First-principles data

At the r2SCANh level, Be4B6O13 in I-43m, cubic shows a computed min. direct gap of 8.33 eV, a density ρ of 3.05 g cm⁻³ and an E_hull (compound itself excluded from the hull) of 51 meV per atom.
According to r2SCAN+rVV10, AgCdSb2Se3S2 in R3m, rhombohedral has a ΔEf of -0.2 eV per atom.
According to r2SCAN+rVV10, Th2HgTe in I4/mmm has a magnetic moment of 0.0 μ_B/atom.
According to r²SCAN, Ba10As2Se7 in P2_1/c, monoclinic has a ΔEf of -2.1 eV per atom.
According to a learned potential, on slabs that it relaxed and DFT didn't, BaSr4Zn2TiN6 in P4/nmm, tetragonal has an average surface energy of the equilibrium crystal shape from slabs relaxed with a machine-learned potential rather than DFT of 0.71 J m⁻², a surface area share of the dominant form in the equilibrium morphology (slabs relaxed by ML potential, not DFT) of 44 %, a flatness of the Wulff construction from slabs optimized with a machine-learned interatomic potential and not with DFT of 1.62, a Wulff shape elongation (MLIP-relaxed slabs, no DFT relaxation) of 1 and a sphericity Ψ of the Wulff construction from slabs optimized with a machine-learned interatomic potential and not with DFT of 0.82.
At the r²SCAN level, HfTiSiN4 in P4122 shows a density ρ of 6.87 g cm⁻³, an E_hull (compound itself excluded from the hull) of 218 meV per atom and a cohesive energy of 6.38 eV per atom.
According to r²SCAN, Ru2O2F5 in P-1 has an elastic shear modulus of 25 GPa and a Young's modulus of elasticity of 56 GPa.
According to PBEsol, FeCo2Sn3 intermetallic in Cmmm, orthorhombic has a bulk modulus K of 136 GPa.
At the r2SCAN, against HSE06's band edges level, the H interstitial (H_i) in Ba3SbBO3 in P6_3/mmc, hexagonal shows a donor level below the CBM of 1.33 eV, an acceptor ionisation energy (EA − EV) of 1.05 eV, a deepest defect level measured from the nearest band edge of 1.05 eV and a defect formation energy of interstitial hydrogen in the +1 charge state for EF at the top of the valence band of 0.42 eV.
At the r²SCAN level, Sc2Mo3O12 in C2/c shows a magnetic moment of 0.0 μ_B/atom.
According to r²SCAN, the (211) surface plane of scandium hafnium oxide Sc2HfO5 in P-1, triclinic (against: GaAs) (remark: about 0.3 eV less on a face of like energy) has an IE (semilocal DFT) of 6.82 eV and an electron affinity Eea calculated with a semilocal XC functional of 2.30 eV.
At the r²SCAN level, NiTe in Cmcm shows a magnetic moment of 0.0 μ_B/atom.